DFT results

With GGA-PBEsol, we obtain for a 2D sheet of Nb₂MoWSe₈ (remark: doubtful: the cells may differ in a second way, such as a distortion that only some of them made, so their differences needn't come from the stated change) a mixing energy relative to isostructural NbWSe₄ and NbMoSe₄ sheets of -1.739 meV atom⁻¹.